r2SCAN+rVV10 gives the (100) surface of beta-SeO2 (Pmc21) (remark: may be polar) a surface energy γ of 1.48 J/m2.
r2SCAN+rVV10 predicts that the As1 S1 Sb1 Te2 (01-13) surface (P3m1) has a surface energy γ of 0.31 J/m2.
r2SCAN gives the C1 Mg1 S2 Y2 (01-12) surface (P-3m1) a surface energy γ of 0.76 J/m2.
r2SCAN+rVV10 predicts that the Be1 S2 Zn1 (100) surface (P-4m2) has a surface energy γ of 0.75 J/m2.
r2SCAN+rVV10 gives the As2 Mo1 Te2 (10-17) surface (R3m) (remark: may be polar) a surface energy γ of 0.85 J/m2.
r2SCAN predicts that the Ge1 Hf1 La1 Nb1 O16 Zr4 (12-2) surface (P21) has a surface energy γ of 1.28 J/m2.
r2SCAN+D4 predicts that the C1 F2 Mo2 (0001) surface (P-3m1) has a surface energy γ of 0.20 J/m2.
r2SCAN predicts that the (0001) surface of Li5B4 (P-3m1) has a surface energy γ of 0.19 J/m2.
r2SCAN+rVV10 gives the As4 O6 S6 (21-34) surface (R-3m) a surface energy γ of 0.17 J/m2.
r2SCAN predicts that the (31-1) face of scandium borate (ScBO3) (C2/c) has a surface energy γ of 0.91 J/m2.
r2SCAN+U gives the As2 Ni1 O6 (0001) surface (P-31m) a surface energy γ of 0.94 J/m2.
r2SCAN gives the ordered Ge0.75Si0.25 (001) surface (I-42d) (remark: may be polar) a surface energy γ of 1.23 J/m2.
r2SCAN predicts that the (310) surface of Sc3ZnN (Pm-3m) has a surface energy γ of 1.77 J/m2.
r2SCAN gives the Ba1 Ir1 Mg1 O6 Sr1 (311) surface (F-43m) (remark: may be polar) a surface energy γ of 1.34 J/m2.
r2SCAN gives the Mg1 Ni3 O7 (001) surface (P-1) (no spin) a surface energy γ of 0.47 J/m2.
r2SCAN predicts that the Ag1 Mg1 P1 (211) surface (F-43m) has a surface energy γ of 0.88 J/m2.